At the DFT (r2SCAN) level, Ca$_{2}$NiCoN$_{2}$ (calcium nickel cobalt nitride) (P4$_{2}$/mnm) shows a formation energy of -0.7 eV/atom.

According to DFT (r2SCAN), Co$_{2}$RhSi (cobalt rhodium silicide) (P2$_{1}$/m) has a largest atomic magnetic moment of 2.10 Bohr magnetons, a spontaneous magnetization of 0.80 T, an absolute value of the spin polarization at E$_{F}$ of 57 % and an energy of the lowest non-ferromagnetic order relative to the ferromagnetic state of 5 meV per magnetic atom.

At the DFT (r2SCAN) level, the Mg-Ru compound MgRu$_{5}$ (P312) shows a calculated energy gap of 0.0 eV.

According to r2SCAN+rVV10, ZnSnSe2 (Pmn21) has a formation energy of -0.6 eV/atom.

At the DFT (r2SCAN) level, V3Co3GaGe2 (P-62m) shows a formation energy of -0.2 eV/atom.

At the DFT-PBEsol level, AlTaO$_{4}$ (aluminum tantalum oxide) (I4$_{1}$/a) shows a modulus of rigidity of 72.4 GPa and an E-modulus of 198 GPa.

At the DFT (r2SCAN) level, Fe6Pd2N (Fm-3m) shows a largest atomic magnetic moment of 2.82 Bohr magnetons, a spontaneous magnetization of 1.92 T, an absolute value of the spin polarization at E$_{F}$ of 64 % and an energy of the lowest non-ferromagnetic order relative to the ferromagnetic state of 110.4 meV per magnetic atom.

According to hybrid DFT (HSE06), AgMg$_{2}$F$_{6}$ (silver magnesium fluoride) (P4$_{2}$/mnm) has a calculated E$_{g}$ (direct) of 2.62 eV, a ρ of 4.11 g/cm3 and a decomposition energy ΔE$_{d}$ (compound minus competing phases) of 47 meV per atom.

At the DFT (r2SCAN) level, ZnNbF$_{6}$ (zinc niobium fluoride) (P2$_{1}$/c) (remark: the magnetic order is undecided) shows a largest atomic magnetic moment of 0.49 Bohr magnetons, a spontaneous magnetization of 0.10 T and an energy of the lowest non-ferromagnetic order relative to the ferromagnetic state of 0.0 meV per magnetic atom.

According to r2SCAN+rVV10, Ag$_{5}$TiS$_{4}$ (silver titanium sulfide) (P$\bar{1}$) has a volume of 19 Å³ per atom.

At the r2SCAN+U+rVV10 level, CuF$_{3}$ (copper fluoride) (R$\bar{3}$c) shows a modulus of rigidity of 51 GPa and an E-modulus of 120 GPa.

At the HSE06+D3 level, BiCd$_{2}$Cl$_{7}$ (bismuth cadmium chloride) (P2$_{1}$) shows a calculated energy gap of 4.4 eV.

According to r2SCAN+U, MgFe$_{4}$O$_{5}$ (magnesium iron oxide) (P$\bar{1}$) has a volume of 10 Å³ per atom.

At the DFT (r2SCAN) level, Mo$_{4}$CH$_{2}$ (Pbam) shows a ρ of 9.17 g/cm3, a decomposition energy ΔE$_{d}$ (compound minus competing phases) of 43 meV per atom, an E$_{coh}$ of 5.05 eV/atom and an electronic DOS g(E$_{F}$) of 0.37 per eV per atom.

At the hybrid DFT (HSE06) level, BiGaO$_{3}$ (bismuth gallium oxide) (Cm) shows a calculated energy gap of 3.2 eV.

At the G₀W₀@HSE06 with spin-orbit coupling level, Bi$_{2}$Ge$_{2}$Se$_{5}$ (P$\bar{3}$m1) (start: HSE06) shows a G₀W₀ margin of the topological class of 0.42 eV and an E$_{inv}$ (G0W0, negative for inverted bands) of 0.42 eV.

According to DFT (r2SCAN), AlSbO$_{4}$ (Cmmm) has a ρ of 5.77 g/cm3, a decomposition energy ΔE$_{d}$ (compound minus competing phases) of 8 meV per atom and an E$_{coh}$ of 5.22 eV/atom.

According to DFT (LDA), the (311) surface plane of rock-salt ThN has a surface energy σ of 1.8 J/m².

According to DFT (r2SCAN), Mg$_{3}$Zn$_{2}$O$_{5}$ (magnesium zinc oxide) (I4/mmm) has a volume of 12 Å³ per atom.

At the r2SCAN+U level, TaWO$_{5}$ (tantalum tungsten oxide) (P2$_{1}$/c) shows a formation energy of -2.6 eV/atom.

According to r2SCAN+D4, Sc$_{2}$HPO (P3m1) has a modulus of rigidity of 80 GPa and an E-modulus of 198 GPa.

According to DFT (r2SCAN), GaSi5 (Pm-3n) has a ρ of 2.56 g/cm3, a decomposition energy ΔE$_{d}$ (compound minus competing phases) of 185 meV per atom, an E$_{coh}$ of 4.18 eV/atom and an electronic DOS g(E$_{F}$) of 0.35 per eV per atom.

At the r2SCAN+rVV10 level, AgCu2AsO4 (P1) shows a largest atomic magnetic moment of 0.68 Bohr magnetons, a spontaneous magnetization of 0.01 T, an absolute value of the spin polarization at E$_{F}$ of 7 % and an energy of the lowest non-ferromagnetic order relative to the ferromagnetic state of -15 meV per magnetic atom.

According to r2SCAN+rVV10, CuFe2GeC2O4F12 (C2/m) (remark: the magnetic order is undecided) has a net magnetic moment μ of 0.0 Bohr magnetons per atom.